Simulation summary

## Mo(NH2)Br2_ads + H_ads → Mo(NH2)Br_ads + HBr_ads on Mo2N(001) (β phase, Mo/N-terminated)
r2SCAN+rVV10//rev-vdW-DF2 results
remark: the same calculation in rev-vdW-DF2 missed its lab check; close to its periodic image, so may depend on the cell's size; no saddle, and the path may rise further
top of the proposed energy profile, referenced to the individually adsorbed reactants: 2.38 eV